Simulation summary

| formula | symmetry | case | method | result |
|---|---|---|---|---|
| RhPt3Cu2Al3 | Pmm2 | - | DFT-r2SCAN | calculated density 10.27 g/cm3; avg. NN distance r_NN 2.459 Å; lattice constant a 4.136 Å; b 4.251 Å; cell length c 8.243 Å; avg. NN distance at the Rh site (10 neighbors) 2.579 Å |
| iron trigallide (FeGa3) | P4_2/mnm | +2.25% shear deformation between [100] and [001] | DFT-HSE06 | calculated smallest valence-to-conduction band gap at the same k-point 1.500 eV |
| Be2SnGePAs3 | P1 | - | r2SCAN50 | calculated electronic band gap 3.32 eV |
| Ca3NbFe2S9 | P-3m1 | with the lattice vectors of Sr3NbFe2S9 | DFT-PBEsol | density of states N(E) averaged over approximately E_F ± 0.4 eV 0.516 states/eV per atom; spin polarization ratio near the Fermi energy -29.09 %; maximum atom-resolved spin moment 2.503 μ_B |